First-principles data

Al3GaSb2As2 (space group Fmm2) (+0.8% biaxial strain in the (001) plane) was studied in DFT (PBE) (remark: doubtful), where its me* equals 0.06 mₑ.

BaTiO3 (BTO) (space group Amm2) (uniaxial strain ∥ [100]: +4.5%, transverse dimensions constant) was studied in GLLB-SC, where its me* equals 1.34 mₑ. In experiments on unstrained BaTiO3 (phase not stated), the electron mass is 10 m_e (smallest effective mass, slightly oxygen-deficient).

Within DFT (PBEsol), AlGaYN3 (space group Imm2) (with the lattice vectors of InGaAlN3) is found to have a me* of 0.42 mₑ.

PtZrS2Se2 (space group P2/m) was studied in PBE+D3(BJ) (remark: doubtful), where its me* equals 0.47 mₑ.

Within DFT (PBEsol), ordered Ta1.5Nb0.5O5 (space group Cm) ((100) biaxial strain, ε = +0.75%) (remark: doubtful) is found to have a me* of 0.44 mₑ.

Within r2SCAN meta-GGA, cubic pyrochlore bismuth pyrotitanate is found to have a me* of 1.04 mₑ.

Sc2InGaO6 (space group Cm) was studied in DFT (PBEsol), where its me* equals 0.46 mₑ.

Within rev-vdW-DF2, ordered MoSe1.5Te0.5 (space group Imm2) ((010) biaxial strain, ε = -1.5%) (remark: doubtful) is found to have a me* of 0.50 mₑ.

Within r²SCAN+rVV10, SnGeSe2 (space group Pmc21) (remark: doubtful: the k-points may have missed a band edge, or a crossing of bands) is found to have a me* of 0.21 mₑ.

ordered W0.25Mo0.75Se0.5Te1.5 (space group Cm) (-1.5% [010] uniaxial strain) was studied in rev-vdW-DF2 (remark: doubtful), where its me* equals 0.52 mₑ.

Within PBE+D3(BJ), Sb2Te3 (space group Pnma) (+2.4% uniaxial strain along [001]) is found to have a me* of 0.21 mₑ.

Within DFT (PBE), Pb3HgTe4 (space group R3m) (remark: doubtful: the gap is so narrow that the bands may be inverted) is found to have a me* of 0.10 mₑ.